First-principles data

Compound, Case, Functional, Remark, Result
"Si(100)(2×1) with OH–Si–Si–H dimers all oriented the same way in the row, after Cl replaces 0.8 OH/nm²", "recoil ejection of SiCl from the surface, surface-normal impulse toward the vacuum on all of SiCl, linked to the slab by 3 Si–Si bonds, its Si located 2.10 Å below the uppermost atom, 1.18 nm² cell at 0 K", PBEsol on r2SCAN geometries, the same calculation in r2SCAN missed its lab check on differences between elements' cohesive energies, "E_removal (neutral SiCl to infinite separation, unrelaxed) 6.34 eV"
"amorphous HfO2 with 6.7 OH per nm², then with OH replaced by Cl at 6.7 per nm²", "recoil ejection of HfCl4 from the surface, outward normal recoil on the HfCl4 moiety as a whole, bridging ligands shared with neighbours included, surface coordination 2 Hf-O/4 Cl-Hf, Hf 2.37 Å down from the highest atom, 1.19 nm² surface cell, 0 K", RPBE on r2SCAN geometries, not checked against measurements; a learned potential made the glass, "E_removal (neutral HfCl4 to infinite separation, unrelaxed) 10.29 eV"
initially clean Mo(100) with 20.2 Cl atoms added per nm², "recoil ejection of Cl from the surface, momentum imparted along the outward normal to Cl lying 2.27 Å below the uppermost atom and held to the surface by 1 Cl-Mo bond, 0.79 nm² surface cell at 0 K", PBEsol on r2SCAN geometries, the same calculation in r2SCAN missed its lab check on differences between elements' cohesive energies, unrelaxed removal energy of neutral Cl (all atoms fixed) 4.10 eV
"reconstructed a-InGaZnO4 surface with OH, where Br has displaced OH at 0.9 per square nanometre", "recoil ejection of Br from the surface, bromine at the very top of the slab, attached through 1 Br–In bond, recoiling perpendicularly outward, 0 K, 1.16 nm² cell", r2SCAN+rVV10 on r2SCAN geometries, not checked against measurements; a learned potential made the glass, unrelaxed removal energy of neutral Br (all atoms fixed) 4.00 eV
"initially bare Al(110), then modified (added F: 4.4 per nm²)", "recoil ejection of F from the surface, kick along the outward normal to the F atom, which has 1 F-Al bond to the surface and is outermost, 0.90 nm² cell at 0 K", r2SCAN meta-GGA, this method missed its lab check on differences between elements' cohesive energies, unrelaxed removal energy of neutral F (all atoms fixed) 7.05 eV
1L MoS2 + 1.4 H nm⁻², "recoil ejection of H from the surface, hydrogen at the very top of the slab, attached through 1 H–S bond, recoiling perpendicularly outward, 0 K, 1.40 nm² cell", HSE06 on r2SCAN geometries, not checked against measurements, unrelaxed removal energy of neutral H (all atoms fixed) 1.09 eV
"rearranged form of amorphous SiO2 with free OH, then modified (added HF: 5.5 per nm²)", "recoil ejection of HF from the surface, kick along the outward normal to the group HF as a whole, which has no covalent bonds to the surface and whose F lies 2.78 Å below the highest atom, 1.45 nm² cell at 0 K", PBEsol on r2SCAN geometries, not checked against measurements; a learned potential made the glass, "E_removal (neutral HF to infinite separation, unrelaxed) 0.69 eV"
surface obtained by adding 1.6 HF units per nm² to clean Ge(100) with p(2×2) dimer buckling, "recoil ejection of H from the surface, momentum imparted along the outward normal to H lying 0.15 Å below the uppermost atom and held to the surface by 1 H-Ge bond, 1.28 nm² surface cell at 0 K", r2SCAN+rVV10 on r2SCAN geometries, the same calculation in r2SCAN missed its lab check on differences between elements' cohesive energies, unrelaxed removal energy of neutral H (all atoms fixed) 3.15 eV
β-Si3N4(0001) with 6.0 Cl and 6.0 NH per nm², "recoil ejection of SiCl from the surface, kick along the outward normal to the group SiCl as a whole, which has 3 Si-N bonds to the surface and whose Si lies 1.80 Å below the highest atom, 1.50 nm² cell at 0 K", r2SCAN meta-GGA, not checked against measurements, "E_removal (neutral SiCl to infinite separation, unrelaxed) 12.67 eV"